Simulation summary

According to DFT-PBEsol, ZrHf5Se8 [No. 1] has a DOS near E_F (about ±0.4 eV) of 0.485 states/eV per atom.
According to PET-MAD-S 1.6+D3(BJ) (machine-learned potential), SnTi2Hf2S10 [No. 12] has a lowest zone-centre optic mode frequency (negative when imaginary) of 47.54 cm-1.
At the rVV10 level, IrGe [No. 12] shows a DOS near E_F (about ±0.2 eV) of 0.365 states/eV per atom.
According to DFT-HSE06, Ga2Cr2S5 [No. 194] has a computed E_gap of 0.0 eV.